Simulation summary

GAM gives intermetallic ZrHf3TaCo (Imm2) (remark: doubtful: it includes the strain energy of another functional's geometry) an energy of mixing from ZrHf4Co and ZrTa4Co in the P4/mmm structure of 7.941 meV/atom.